{"compound": "gas-phase DEA channel C4H2 + e⁻ → CHCC⁻ + CH", "system": "parent molecule: butadiyne", "method": "PBE0-D3(BJ)//ωB97X-D3(BJ)", "remark": "not checked against measurements; a ground state's spin is unsure", "0 K thermochemical limit for the reaction [eV]": 6.81}